DFT results

- TlKGeCl6 [F-43m, No. 216], in the CsKGeCl6 lattice: HSE06 calculated bandgap 3.6 eV
- Cs3F2Br [P-3m1, No. 164], (10-10) biaxial strain, ε = -1.5%: WC calculated bandgap 4.2 eV